the aqueous cleavage of the Ga-As bond of GaCl2(H2O)-AsH2 (a cluster model of GaAs) by HCl, 3 further explicit waters, etchant at 1 mol/L, its parts already together, a path on which the metal first binds the new group by ωB97M-V/C-PCM//B3LYP-D4 (remark: this method missed its lab check; includes the metal's uptake of water; the metal may hold too few waters) -> ΔG of the second intermediate vs. separated reactants (bond intact, new ligand other than H2O on the metal, 25 °C) -11.2 kJ mol⁻¹